{"formula": "Cu", "sg": "Fm-3m", "case": "Si-Cl pair (Si on Cu's site and Cl on Cu's site), 108-site supercell", "xc": "PBEsol on rescaled r2SCAN geometries", "remark": "not checked against measurements; only an order of magnitude, with no vibrational entropy", "log10 of the equilibrium pairing constant (the pairs' concentration over the product of the lone atoms', all per host atom, in dilute solution at 100 °C)": 1.5, "log10 of the equilibrium pairing constant (the pairs' concentration over the product of the lone atoms', all per host atom, in dilute solution at 400 °C)": 1.2}